Calculated properties

According to PBE, MgSe (R3m) has a lowest zone-centre optic mode frequency (negative when imaginary) of 35.83 cm-1, a ⟨ε∞⟩ of 4.644, a long-wavelength index of refraction (isotropic average) of 2.155 and a ne − no of 0.010. In experiments on MgSe (halite type, Fm-3m), the refractive index is 2.48 (at 589 nm). In experiments on MgSe (rock-salt, Fm-3m), the electronic permittivity is 5.95.

According to MACE-MPA-0+D3(BJ) (machine-learned potential), In₃ScN₄ (Pm3̄m) has a lowest zone-centre optic mode frequency (negative when imaginary) of 114.7 cm-1.